Computed values

Calculations on CsH2PdRb (space group Cmcm) with N12 yield a hole effective mass m_h* harmonically averaged over directions of 2.989 m0, a Γ-point frequency of the computational cell's topmost phonon branch of 1641 cm^-1 and a ΔH_mix relative to Cs2PdH2 (I4/mmm) and Rb2PdH2 (I4/mmm) of 5.073 meV/atom.
With r2SCAN+SOC, we obtain for the point defect B_{N} (next to 3 Hf and 3 Zr) in HfN2NbZr (space group R3m) (12.5% B substitution) a near-Fermi-level density of states (DOS, window half-width ≈ 0.4 eV) of 0.339 states/eV per atom.
Calculations on Sb4SeTe5(010) (space group Imm2) (slab thickness = 12.3 Å) with HSE06 yield a computed VBM–CBM gap of 0.21 eV.
With r2SCAN+D3(BJ), we obtain for the point defect V_{Se}^× (next to 2 Ti and 1 Zr) in Se4TiZr (space group C2/m) (supercell size: 36 atoms) a near-Fermi-level density of states (DOS, window half-width ≈ 0.4 eV) of 0.395 states/eV per atom.
With r2SCAN+rVV10, we obtain for BBaLiO3 (space group P21/c) a computed widest gap in the density of states around E_F of 5.034 eV and a computed energy separation between the highest filled and lowest empty states of 5.034 eV.
Calculations on Au2MgMn (space group P4/mmm) with PBEsol yield a near-Fermi-level density of states (DOS, window half-width ≈ 0.4 eV) of 0.424 states/eV per atom, a spin polarisation near the Fermi level of -30.17 % and a max. atomic spin moment m_s of 3.934 μB.
With PBEsol, we obtain for AgCaSr (space group C2/m) a shortest interatomic distance of 2.926 Å.
With PBEsol, we obtain for Heusler Cu2ErIn(110) (slab thickness = 6.9 Å) an E_vac − E_F of 3.51 eV.
Calculations on BInPSb (space group P3m1) with r2SCAN yield a Voigt–Reuss–Hill shear modulus of 50.13 GPa, a Hill-averaged Young's modulus of 123.6 GPa, a single-crystal elastic constant C11 of 148.2 GPa, a single-crystal elastic constant C12 of 40.84 GPa, a single-crystal elastic constant C13 of 27.39 GPa and a single-crystal elastic constant C33 of 210.9 GPa.
Calculations on Pb3Cu2In2 (space group P2/m) with PBEsol yield an average volume per atom of 23.3 Å3/atom.
With r2SCAN, we obtain for a neutral C vacancy (next to 3 Ta and 2 W) in Ta3W5C3N5 (space group Pm) (32-atom cell) a near-Fermi-level density of states (DOS, window half-width ≈ 0.4 eV) of 0.364 states/eV per atom.
Calculations on the point defect V_{Ga}^× (site 2 of 2) in Al5As8Ga3 (space group Pmm2) (64-atom simulation cell, with respect to the elemental phases) with r2SCAN (remark: doubtful) yield a formation energy E_f of 4.23 eV.
Calculations on the point defect P_{S} (2-fold site) in S4Tl4Zr (space group C2/m) (1 out of 12) with r2SCAN+rVV10 yield a substitutional energy of 2.62 eV.
Calculations on the (010) surface of Pb4Cd2S3Se3 (space group C2/m) (12.4 Å film) with PBEsol yield a surface formation energy of 0.36 J/m².
With PBEsol, we obtain for the point defect Co_{Rh}^× in Co3MoRh3Ta (space group P-6m2) (supercell size: 24 atoms) an average displacement of first-nearest-neighbor atoms away from the defect site of -0.030 Å and a largest host-atom relaxation distance of 0.039 Å.
With HSE06, we obtain for a (001)-oriented film of Ga2Ni8Sb (roughly 11 angstroms thick, using the ordered phase's crystallographic axes, outermost nickel atoms replaced by platinum) a computed VBM–CBM gap of 0.00 eV.
With HSE06, we obtain for AgAuO3 (space group Cc) a theoretical density of 9.014 g/cc, a mean NN distance of 1.961 Å, a lattice parameter a of 3.866 Å, a lattice parameter b of 12.83 Å, a c lattice constant of 5.528 Å and a conventional unit cell angle β of 108.6 degrees.
With r2SCAN, we obtain for Mg4ScSe5(100) (space group I4/mmm) (slab thickness = 7.7 Å) a surface formation energy of 0.81 J/m².
Calculations on the point defect V_{Mo}^× in Mo2P3 (space group P-6m2) (supercell size: 35 atoms) with HSE06 yield a near-Fermi-level density of states (DOS, window half-width ≈ 0.4 eV) of 0.221 states/eV per atom.
Calculations on the point defect Se_{i}^× in Ac2MnO2Se2 (space group P-1) (supercell size: 28 atoms) with HLE17 yield a total spin magnetic moment of the cell of 0.013 μB and a max. atomic spin moment m_s of 4.523 μB.
With HSEsol, we obtain for the point defect Vac_{Br}^× in BrCl5Rb2V (space group I4mm) (supercell size: 36 atoms) a total spin magnetic moment of the cell of 5 μB and a max. atomic spin moment m_s of 1.799 μB.
With PBEsol, we obtain for the (10-10) face of caesium bromide (CsBr) (space group P63/mmc) (slab thickness = 12.9 Å) an E_vac − E_VBM of 4.75 eV. In experiments on CsBr (Pm-3m), the ionisation energy is 7.29 eV (photoelectric threshold).
With PBEsol, we obtain for a neutral As vacancy in SrPd2SiAs (space group I4mm) (25-atom cell, from the pure elements) a formation energy E_f of 2.29 eV.
With TASK, we obtain for the (100) surface of CaMgP (space group I4/mmm) (6.1 Å film) an E_vac − E_F of 2.87 eV.